Within r²SCAN, a pair of substitutional manganese (replacing ruthenium) and interstitial oxygen atoms in hexagonal Ru (P6_3/mmc, #194) (96-site supercell, 3.22 Å apart, sharing 2 host neighbours, O beside 4 Ru) is found to have a shortest O-Ru interatomic distance of 1.87 Å.